DFT results

The etch step (*O)SiF3 + SF4(g) → *OSF3 + SiF4(g) (SF4 breaking the last Si-O back bond; once the site has reacted with 1 HF) on α-quartz SiO2(0001) with 9.7 geminal silanols per nm² (1.44 nm² cell) was studied in rev-vdW-DF2//r2SCAN+rVV10 (remark: r2SCAN+rVV10 missed its lab check on barriers; the saddle may be that of another motion), where its kinetic barrier relative to an intermediate state equals 1.39 eV, its ΔE$_{TS}$ vs. isolated reactants equals 1.12 eV, its energy barrier for the reverse reaction, starting from an intermediate equals 1.01 eV and its ΔE$_{overall}$ (maximum of later-state minus earlier-state energy, incl. desorption) equals 1.39 eV.